First-principles data

## F on O's site in amorphous In-Ga oxide (In:Ga = 3:1), at an O site originally bonded to In at 2.13 Å, In at 2.21 Å, In at 2.31 Å, In at 2.64 Å
DD-PBE0 results
remark: a learned potential made the glass; not checked against measurements; one site in one model
Fermi level, counted upwards from the conduction band minimum, at which the ion takes two electrons and parts into a neutral O vacancy and a distant ion (charge +1): 1.14 eV

## amorphous Ga<sub>2</sub>O<sub>3</sub> (a-Ga<sub>2</sub>O<sub>3</sub>), Ga atom (with a share of the trapped electrons; neighbours O at 1.91, 2.03, 2.05 and 2.19 Å; nearest metal Ga at 2.51 Å; 1.6 Å from the defect) at an O vacancy (charge 0; the missing O was bonded to 3 Ga; nearest metals Ga at 1.6 Å, Ga at 1.6 Å, Ga at 2.7 Å, Ga at 3.1 Å and Ga at 3.6 Å)
HSE06 ΔSCF on r2SCAN geometries results
remark: not checked against measurements; a learned potential made the glass
core-electron binding energy shift ΔCEBE of Ga 2p from the Ga mean in the defect-free film: -0.40 eV

## a-InGaZnO (In:Ga:Zn = 1:3:6), In atom (bonded to 6 O; 3.59 Å from the defect) at interstitial H (charge -1; as H on metal; nearest metals Zn at 1.7 Å, Zn at 1.8 Å, Zn at 1.9 Å, Zn at 2.4 Å and Ga at 3.1 Å)
r²SCAN results
remark: such values missed their lab check, which had only other elements; a learned potential made the glass; usually not the lowest form at this charge; includes a lasting rearrangement of the glass
¹¹⁵In quadrupolar coupling constant C_Q: -201 MHz
quadrupole asymmetry parameter η: 0.75

## single Ag atom adsorbed on Mo(110) at a biaxial strain of −1.5%
r2SCAN+rVV10 results
d<sub>TS</sub>(ad–Mo), shortest, lowest-barrier hop: 2.70 Å
height above the topmost atom of the clean surface at the saddle point of the lowest-barrier hop: 2.30 Å
Bader charge at the saddle point for the most favorable hop: -0.20 e
magnitude of the adatom's Hirshfeld spin moment at the transition state of the lowest-barrier hop: 0.00 μ_B

## P-3m1 hexagonal La<sub>2</sub>O<sub>3</sub> (0001) film, free-standing, 4 cation layers, p(2×2), on each face 1 O each exchanged for 2 F per 53 Å² cell, hkl on a = 3.9, b = 3.9, c = 6.1 Å
one-shot HSE06 on r2SCAN+rVV10 orbitals and geometries results
remark: this method missed its lab check; it may have no barrier to the lower form; only metastable; the k-mesh can miss a band edge
depth of the bulk valence band maximum below the higher of the two surface vacuum levels: 6.47 eV
bulk-referenced IP of the surface with the lower vacuum energy: 6.40 eV

## silicon (Si), V<sub>Si</sub>–Bi<sub>Si</sub>, charge 0, spin 1/2, about Cs symmetry, nucleus: Si with 4 Si at 2.36 Å, 6.66 Å from the atom with the most spin
r2SCAN on HSE06 geometries results
remark: the ground state is unsure; may be spin-contaminated; rough, as it's sensitive to the k-mesh; the isotropic part lacks core polarization
A<sub>iso</sub>(²⁹Si): 24.1 MHz
b(²⁹Si) (A∥ = a + 2b): 4.06 MHz

## the gas-phase protolysis PtF6 + CH3C(O)OH → Pt(CH3C(O)O)F5 + HF
PBE0-D3(BJ)//ωB97X-D3(BJ) results
remark: the same calculation in ωB97M-V missed its lab check on transition metals' reaction enthalpies; strong spin-orbit coupling is left out
ΔH<sub>rxn</sub> at 298 K: -90.3 kJ/mol

## polar orthorhombic hafnia in Pca2<sub>1</sub>, Si<sub>Hf</sub>–Sc<sub>Hf</sub>, charge 0, spin 1/2, about C1 symmetry, nucleus: Sc with 7 O at 2.03 to 2.57 Å, part of the defect, 2.57 Å from the atom with the most spin
DD-PBE0 on HSE06 geometries results
remark: a lower, rearranged state exists; the electron may be partly the host's own
Voronoi spin population of the atom: -0.002 electrons